First-principles data

[HSE06] Sn2Te3 (R-3m), -1.5% biaxial strain in the (0001) plane: near-Fermi-level density of states (DOS, window half-width ≈ 0.2 eV) = 0.305 states/eV per atom
[r²SCAN+D3(BJ)] WTiS2Se2 (P-6m2), +1.2% biaxial strain in the (0001) plane (remark: doubtful: the average over energy may be far from the value at the Fermi level itself, and can even change the other way): near-Fermi-level density of states (DOS, window half-width ≈ 0.2 eV) = 0.462 states/eV per atom
[OFR2] AuPbBi (P3m1): near-Fermi-level density of states (DOS, window half-width ≈ 0.2 eV) = 0.462 states/eV per atom, mean magnitude of the group velocity on the Fermi surface = 9.303 10⁵ m/s
[vdW-DF-C09] In2Al2NAs3 (P3m1), on the lattice of In2Ga2NAs3: near-Fermi-level density of states (DOS, window half-width ≈ 0.2 eV) = 0.098 states/eV per atom
[rVV10] Ba2CdIn7 (P-4m2): near-Fermi-level density of states (DOS, window half-width ≈ 0.2 eV) = 0.373 states/eV per atom
[r²SCAN] Mo2NiPt (Pmm2), at 4 GPa: near-Fermi-level density of states (DOS, window half-width ≈ 0.2 eV) = 0.755 states/eV per atom, mean magnitude of the group velocity on the Fermi surface = 3.516 10⁵ m/s
[LDA+SOC] uranium trisilicide (USi3) (Pm-3m), +1.5% biaxial strain in the (001) plane, other dimensions held: near-Fermi-level density of states (DOS, window half-width ≈ 0.2 eV) = 0.925 states/eV per atom, mean magnitude of the group velocity on the Fermi surface = 3.508 10⁵ m/s, strain energy = 7.411 meV atom⁻¹, mean in-plane normal stress in the tension-positive convention = 4.826 GPa
[r²SCAN] Mo2N (I41/amd), +0.8% uniaxial strain along [110]: near-Fermi-level density of states (DOS, window half-width ≈ 0.2 eV) = 0.667 states/eV per atom, strain energy = 0.917 meV atom⁻¹, uniaxial stress σ (positive in tension) = 3.181 GPa
[HSEsol] IrNi5 (P-62m), at 4 GPa: near-Fermi-level density of states (DOS, window half-width ≈ 0.2 eV) = 0.359 states/eV per atom, spin polarisation near the Fermi level = -38.31 %, largest single-site spin moment (m_max) = 0.908 μ_B
[PBEsol] Ba2IrO6 (Fm-3m), +4.5% biaxial strain in the (110) plane, other dimensions held: near-Fermi-level density of states (DOS, window half-width ≈ 0.2 eV) = 0.654 states/eV per atom, strain energy = 23.59 meV atom⁻¹, mean in-plane normal stress in the tension-positive convention = 5.032 GPa
[PBEsol] LaRhIn4Si2 (P4/mmm): near-Fermi-level density of states (DOS, window half-width ≈ 0.2 eV) = 0.320 states/eV per atom, G_VRH = 29.15 GPa, VRH Young's modulus = 78.49 GPa, C11 = 112.9 GPa, C12 = 71.65 GPa, C13 = 67.38 GPa
[r²SCAN] Ti3Ag3Pd2 (R-3m): near-Fermi-level density of states (DOS, window half-width ≈ 0.2 eV) = 0.969 states/eV per atom, spin polarisation near the Fermi level = 21.35 %, largest single-site spin moment (m_max) = 0.693 μ_B
[vdW-DF-cx] MgGa (C2/m): near-Fermi-level density of states (DOS, window half-width ≈ 0.2 eV) = 0.374 states/eV per atom, mean magnitude of the group velocity on the Fermi surface = 10.68 10⁵ m/s
[GAM] Sc4SnTe3 (Pm-3m), on the lattice of Sc4GeTe3: near-Fermi-level density of states (DOS, window half-width ≈ 0.2 eV) = 0.512 states/eV per atom, G_VRH = 26.14 GPa, VRH Young's modulus = 69.14 GPa, C11 = 155.7 GPa, C12 = 19.54 GPa, C44 = 11.97 GPa
[TM] PdAuAl2 (P-3m1), on the lattice of PdAuIn2: near-Fermi-level density of states (DOS, window half-width ≈ 0.2 eV) = 0.466 states/eV per atom, mean magnitude of the group velocity on the Fermi surface = 8.210 10⁵ m/s
[LDA] HfAl3C2N2 (C2/m): near-Fermi-level density of states (DOS, window half-width ≈ 0.2 eV) = 0.273 states/eV per atom